compound; case; theory; remark; result
rhodium cluster (n = 6) on a bare monoclinic-phase ZrO2(-111) substrate; lowest-energy isomer identified, without surface reaction; r2SCAN+rVV10; this method missed its lab check; "energy per atom relative to the bulk metal 1.88 eV; cluster binding energy per atom with respect to atoms in vacuum (> 0 if bound) 3.91 eV; E_frag (4 + 2 atoms, fragments adsorbed) 1.84 eV; E_frag (3 + 3 atoms, fragments adsorbed) 2.48 eV"
Re_6 on single-layer WS2; lowest-energy isomer identified, without surface reaction; DFT-PBEsol; the same calculation in r2SCAN+rVV10 missed its lab check; "energy per atom relative to the bulk metal 3.24 eV; cluster binding energy per atom with respect to atoms in vacuum (> 0 if bound) 5.55 eV"